## HfS2 (space group P-6m2)
r²SCAN+D3(BJ) results
remark: doubtful
RI at 589 nm: 3.230
k at 589 nm: 0.902
measured: HfS2 (P-3m1): refractive index = 2.49

## intermetallic Hf3Sn (space group Pm-3m, no. 221)
GGA-PBEsol results
RI at 589 nm: 2.597
k at 193 nm: 2.742

## intermetallic Ti2NbMn3 (space group P4/mmm, no. 123)
r²SCAN results
remark: doubtful: two programs disagree under PBEsol
RI at 589 nm: 5.080
k at 589 nm: 3.207

## HfTiRhAg3 (space group P4mm)
r²SCAN results
remark: doubtful: two programs disagree under PBEsol
RI at 589 nm: 3.347
RI at 193 nm: 1.433

## AsAlNSb (space group P3m1, no. 156)
GGA-PBEsol results
remark: doubtful
RI at 589 nm: 2.956

## vanadium boride V3B2 (space group P4/mbm, no. 127), (001) biaxial strain, ε = -1.6%
GGA-PBEsol results
RI at 589 nm: 3.525
RI at 193 nm: 1.721

## magnesium indium hafnium nitride MgIn2HfN4 (space group P2/m, no. 10)
r²SCAN results
remark: doubtful: two programs disagree under PBEsol
RI at 589 nm: 2.916
k at 193 nm: 1.596

## intermetallic TaRh (space group Pm-3m, no. 221)
GGA-PBEsol results
RI at 589 nm: 1.628

## strontium titanium iron oxide Sr3TiFe2O9 (space group P4/mmm, no. 123)
r²SCAN results
RI at 589 nm: 2.782
RI at 193 nm: 1.421
k at 193 nm: 0.787

## intermetallic Mg2Y3 (space group P4/mmm, no. 123), at 6 GPa
revTPSS results
remark: doubtful
RI at 589 nm: 2.864
RI at 193 nm: 1.220

## W5Mo7 (space group P2/m)
LDA results
remark: doubtful
RI at 589 nm: 4.123

## SnPbSeTe (space group P4/nmm, no. 129), (001) biaxial strain, ε = -1.5%
TASK results
remark: doubtful
RI at 589 nm: 4.062
k at 589 nm: 3.068

## CuNiAgIn (space group Pmm2), on the lattice of CuAuAgIn
GGA-PBEsol results
remark: doubtful
RI at 589 nm: 2.123

## Pt3AgIn2 (space group P4/mmm)
r²SCAN results
remark: doubtful: two programs disagree under PBEsol
RI at 589 nm: 2.596

## intermetallic Co9ZnGa2 (space group P4/mmm, no. 123)
GGA-PBEsol results
RI at 589 nm: 2.428

## Cs2GeClBr3 (space group Immm, no. 71)
GGA-PBEsol results
RI at 589 nm: 2.406
RI at 193 nm: 1.967
k at 193 nm: 0.700

## GeSe (space group I4/mmm, no. 139)
TASK results
remark: doubtful
RI at 589 nm: 5.892
measured: GeSe (Pnma): refractive index = 4.25 (at 589 nm)

## intermetallic Pt5NiAu4 (space group P4/mmm, no. 123)
r²SCAN results
remark: doubtful
RI at 589 nm: 2.108
k at 589 nm: 4.163

## ZrTi2W (space group P4/mmm)
r²SCAN results
remark: doubtful: two programs disagree under PBEsol
RI at 589 nm: 3.087

## intermetallic SrCoHgGa2 (space group P4/mmm, no. 123)
r²SCAN results
remark: doubtful: two programs disagree under PBEsol
RI at 589 nm: 4.435

## intermetallic Ta3W2Mo3 (space group Pmmm, no. 47), (001) biaxial strain, ε = +2%
GGA-PBEsol results
remark: doubtful: two programs disagree under PBEsol
RI at 589 nm: 3.114
k at 589 nm: 3.032
k at 193 nm: 2.870

## IrAlO4 (space group I41md), at 10 GPa
r²SCAN results
RI at 589 nm: 2.265

## intermetallic TaCoNi2 (space group Amm2, no. 38), (001) biaxial strain, ε = +3%
r²SCAN results
remark: doubtful: two programs disagree under PBEsol
RI at 589 nm: 4.756
k at 589 nm: 3.863
k at 193 nm: 2.442

## Mn2IrCo2PdGa2 (space group P-4m2, no. 115)
r²SCAN results
remark: doubtful: two programs disagree under PBEsol
RI at 589 nm: 3.758
k at 589 nm: 2.694

## intermetallic Pd4Au5 (space group C2/m, no. 12)
MS-PBEl results
remark: doubtful
RI at 589 nm: 2.208
k at 589 nm: 3.768

## InB3NP3 (space group Pm, no. 6), at 3 GPa
r²SCAN results
remark: doubtful
RI at 589 nm: 2.966
k at 589 nm: 1.401

## hafnium silicide Hf5Si3 (space group P6_3/mcm, no. 193)
r²SCAN results
remark: doubtful: two programs disagree under PBEsol
RI at 589 nm: 3.660
k at 589 nm: 3.125

## HgGeSe (space group P2_1/m, no. 11)
WC results
remark: doubtful
RI at 589 nm: 4.033

## MoZrCN (space group P4mm, no. 99)
GGA-PBEsol results
RI at 589 nm: 2.206
RI at 193 nm: 2.118
k at 193 nm: 1.982

## intermetallic Rb2Ga2PbSn (space group P4mm, no. 99)
TM results
RI at 589 nm: 3.061
RI at 193 nm: 0.379
k at 193 nm: 1.454

## In4Al2Sb3As3 (space group P-4m2), +2.4% biaxial strain in the (001) plane
GGA-PBEsol results
remark: doubtful
RI at 589 nm: 3.909
k at 589 nm: 1.335

## TaNi6Cd (space group P4/mmm)
GGA-PBEsol results
remark: doubtful: two programs disagree under PBEsol
RI at 589 nm: 2.925